Computed values

We ran r²SCAN+rVV10 on tetragonal C4H12AuN [P4/nmm] and found that its mean Bader charge (N) is -1.06 e, its mean Bader charge (H) is 0.07 e, its mean Bader charge (Au) is -0.69 e and its mean Bader charge (C) is 0.21 e.
When Ta4InSiC2 [P-6m2] is calculated with r²SCAN, the mean Bader charge (Ta) is 1.37 e, the mean Bader charge (In) is -0.50 e, the mean Bader charge (Si) is -0.96 e and the mean Bader charge (C) is -2.00 e.
We ran r²SCAN+rVV10 on orthorhombic Bi2Sr2Zn [Pbcm] and found that its mean Bader charge (Sr) is 1.41 e, its mean Bader charge (Zn) is -0.01 e and its mean Bader charge (Bi) is -1.40 e.
When hexagonal PtRe6Rh [P-6m2] is calculated with r²SCAN, the mean Bader charge (Re) is 0.25 e, the mean Bader charge (Rh) is -0.55 e and the mean Bader charge (Pt) is -0.96 e.
When Nb3Rh3Ir2 [Pmmm] is calculated with r²SCAN, the mean Bader charge (Nb) is 1.31 e, the mean Bader charge (Rh) is -0.57 e and the mean Bader charge (Ir) is -1.10 e.
When tetragonal Ba2Ga4InPt3 [P-4m2] is calculated with r²SCAN, the mean Bader charge (Ba) is 1.28 e, the mean Bader charge (Pt) is -1.26 e, the mean Bader charge (In) is 0.10 e and the mean Bader charge (Ga) is 0.28 e.
When trigonal GaPd2Te3 [P-3m1] is calculated with r²SCAN+rVV10, the mean Bader charge (Pd) is -0.29 e, the mean Bader charge (Ga) is 0.48 e and the mean Bader charge (Te) is 0.03 e.
When triclinic C12H10Cl2N2O6 [P-1] is calculated with r²SCAN+rVV10, the mean Bader charge (C) is 0.63 e, the mean Bader charge (H) is 0.29 e, the mean Bader charge (O) is -1.24 e, the mean Bader charge (N) is -1.31 e and the mean Bader charge (Cl) is -0.22 e.
When orthorhombic K3O7Si2V [Cmcm] is calculated with r²SCAN+U, the mean Bader charge (K) is 0.84 e, the mean Bader charge (V) is 2.05 e, the mean Bader charge (Si) is 3.31 e and the mean Bader charge (O) is -1.60 e.
When rhombohedral AlBiO3 [R-3c] is calculated with r²SCAN, the mean Bader charge (Bi) is 1.98 e, the mean Bader charge (Al) is 2.60 e and the mean Bader charge (O) is -1.53 e.
When monoclinic Mo4V3W4 [C2/m] is calculated with r²SCAN, the mean Bader charge (V) is 0.73 e, the mean Bader charge (W) is -0.38 e and the mean Bader charge (Mo) is -0.17 e.
When NiAs-type PtSb [P63/mmc] is calculated with r²SCAN, the mean Bader charge (Pt) is -0.70 e and the mean Bader charge (Sb) is 0.70 e.
We ran r²SCAN on trigonal BGe6V10 [P-31m] and found that its mean Bader charge (V) is 0.90 e, its mean Bader charge (Ge) is -1.25 e and its mean Bader charge (B) is -1.50 e.
When CsAg(BF4)2 [R-3] is calculated with r²SCAN, the mean Bader charge (Cs) is 0.96 e, the mean Bader charge (Ag) is 0.86 e, the mean Bader charge (B) is 2.52 e and the mean Bader charge (F) is -0.86 e.
We ran r²SCAN+rVV10 on monoclinic AcCsHgS3 [P2_1/m] and found that its mean Bader charge (Cs) is 0.82 e, its mean Bader charge (Hg) is 0.44 e, its mean Bader charge (Ac) is 2.07 e and its mean Bader charge (S) is -1.11 e.
We ran r²SCAN on orthorhombic CPtTi3 [Imma] and found that its mean Bader charge (Ti) is 1.56 e, its mean Bader charge (Pt) is -2.51 e and its mean Bader charge (C) is -2.16 e.
We ran r²SCAN+U on trigonal CeNiO8V2 [P-3m1] and found that its mean Bader charge (Ce) is 2.49 e, its mean Bader charge (Ni) is 1.37 e, its mean Bader charge (V) is 2.27 e and its mean Bader charge (O) is -1.05 e.
We ran r²SCAN on orthorhombic Ca2In2O5 [Ima2] and found that its mean Bader charge (Ca) is 1.59 e, its mean Bader charge (In) is 1.86 e and its mean Bader charge (O) is -1.38 e.
We ran r²SCAN on SnSi2As4 [P-42m] and found that its mean Bader charge (Sn) is 0.72 e, its mean Bader charge (Si) is 0.94 e and its mean Bader charge (As) is -0.65 e.
We ran r²SCAN on monoclinic HfO8P2Sr [C2/m] and found that its mean Bader charge (Sr) is 1.73 e, its mean Bader charge (Hf) is 2.83 e, its mean Bader charge (P) is 3.89 e and its mean Bader charge (O) is -1.54 e.
When trigonal Cl8Cu2NiRb [P-3] is calculated with r²SCAN+U+rVV10, the mean Bader charge (Rb) is 0.88 e, the mean Bader charge (Cu) is 0.99 e, the mean Bader charge (Ni) is 1.17 e and the mean Bader charge (Cl) is -0.50 e.
We ran r²SCAN+rVV10 on rhombohedral Cs3I8Rb3Sr [R-3m] and found that its mean Bader charge (Cs) is 0.82 e, its mean Bader charge (Rb) is 0.83 e, its mean Bader charge (Sr) is 1.55 e and its mean Bader charge (I) is -0.81 e.
When monoclinic C6H18SSi2 [C2/c] is calculated with r²SCAN+rVV10, the mean Bader charge (Si) is 2.88 e, the mean Bader charge (C) is -0.80 e, the mean Bader charge (H) is 0.03 e and the mean Bader charge (S) is -1.45 e.
When orthorhombic Rh2Sn7Y3 [Cmmm] is calculated with r²SCAN, the mean Bader charge (Y) is 1.65 e, the mean Bader charge (Rh) is -1.21 e and the mean Bader charge (Sn) is -0.36 e.